Computed values

[r2SCAN] Cs2CO3 in P63/mcm, on the lattice of Tl2CO3: harmonic mean of the directional hole effective masses = 1.286 mₑ
[PBEsol] LaYAl2O6 in P4/mmm, +1.5% shear strain between [110] and [001]: harmonic mean of the directional hole effective masses = 0.840 mₑ
[PBE] SnHfMg4Si2N8 in No. 1: harmonic mean of the directional hole effective masses = 2.551 mₑ
[PBEsol] Hf2GeSiO8 in No. 82 (remark: doubtful): harmonic mean of the directional hole effective masses = 1.430 mₑ
[PBE+D3(BJ)] ZnSnO2 in P4mm (remark: doubtful): harmonic mean of the directional hole effective masses = 1.184 mₑ
[PBE] GaAl3Sb2As2 in No. 42: harmonic mean of the directional hole effective masses = 0.127 mₑ
[PW91] InGa2N3 in Cm, -3% uniaxial strain along [010] (remark: doubtful): harmonic mean of the directional hole effective masses = 0.176 mₑ
[PBE+D3(BJ)] ordered AlSe0.75S0.25 in No. 156: harmonic mean of the directional hole effective masses = 0.462 mₑ, Voigt–Reuss–Hill shear modulus = 18.79 GPa, Hill Young's modulus EH = 47.03 GPa, elastic stiffness c11 = 97.06 GPa, elastic stiffness c12 = 25.75 GPa
[PBEsol] ScGe2NbO8 in No. 82, +2% [001] uniaxial strain, lateral dimensions fixed (remark: doubtful): harmonic mean of the directional hole effective masses = 1.496 mₑ
[r2SCAN] GeSi3O8 in C2/m: harmonic mean of the directional hole effective masses = 1.265 mₑ
[rev-vdW-DF2] SnGeSeTe in No. 31, ε_biax = +3% in the (010) plane: harmonic mean of the directional hole effective masses = 0.291 mₑ, energy difference ΔE with respect to the unstrained lattice = 11.33 meV/atom, half-trace of the in-plane stress tensor (compression negative) = 2.077 GPa
[GFN1-xTB (tight binding)] WMo3S6Se2 in Cm, +4.5% biaxial strain in the (100) plane, other dimensions held (remark: doubtful: it relaxed to a cell whose proportions differ from the given one's by over 8%): harmonic mean of the directional hole effective masses = 0.892 mₑ, energy difference ΔE with respect to the unstrained lattice = 40.91 meV/atom, half-trace of the in-plane stress tensor (compression negative) = 7.400 GPa
[rev-vdW-DF2] SnPbSSe in No. 6: harmonic mean of the directional hole effective masses = 0.390 mₑ
[PBEsol] Li2CdSnS4 in Pmn21, +3% biaxial strain in the (010) plane: harmonic mean of the directional hole effective masses = 0.633 mₑ
[PBE] LaLu2AlO6 in P3m1 (remark: doubtful): harmonic mean of the directional hole effective masses = 5.284 mₑ
[PBE+D3(BJ)] BiAuBr4 in No. 65 (remark: doubtful): harmonic mean of the directional hole effective masses = 0.986 mₑ
[rSCAN] Pb2Cd4S3Se3 in No. 156: harmonic mean of the directional hole effective masses = 1.113 mₑ
[PBEsol] BaSrTi2O6 (BST50) in No. 38, (010) in-plane biaxial strain of +1%, no out-of-plane cell relaxation: harmonic mean of the directional hole effective masses = 1.203 mₑ, energy difference ΔE with respect to the unstrained lattice = 2.599 meV/atom, half-trace of the in-plane stress tensor (compression negative) = 3.503 GPa
[r2SCAN] NbTaO5 in No. 10, ε_biax = -0.5% in the (100) plane: harmonic mean of the directional hole effective masses = 1.708 mₑ, energy difference ΔE with respect to the unstrained lattice = 0.776 meV/atom, half-trace of the in-plane stress tensor (compression negative) = -1.685 GPa
[PBEsol] B2PN, freestanding sheet, uniaxial ε = -1.6% along the shortest lattice translation: harmonic mean of the directional hole effective masses = 0.295 mₑ, energy difference ΔE with respect to the unstrained lattice = 4.914 meV/atom, uniaxial membrane stress (negative in compression) = -2.777 N/m
[GFN1-xTB (tight binding)] SnSi3C4 in P-43m, +1.6% uniaxial strain along [111] (remark: doubtful): harmonic mean of the directional hole effective masses = 1.047 mₑ
[r2SCAN] Ti2LuCsO6 in No. 38, external pressure of 6 GPa: harmonic mean of the directional hole effective masses = 1.377 mₑ
[PBE] ZrHfSi2O8 in No. 119, ε_[100] = -1.2%, uniaxial: harmonic mean of the directional hole effective masses = 2.286 mₑ, energy difference ΔE with respect to the unstrained lattice = 1.920 meV/atom, stress along the uniaxial loading direction (positive for tension) = -4.340 GPa
[PBE+D3(BJ)] MoSSe in No. 186, +1.6% [1-100] uniaxial strain, lateral dimensions fixed: harmonic mean of the directional hole effective masses = 0.756 mₑ, energy difference ΔE with respect to the unstrained lattice = 2.752 meV/atom, stress along the uniaxial loading direction (positive for tension) = 3.159 GPa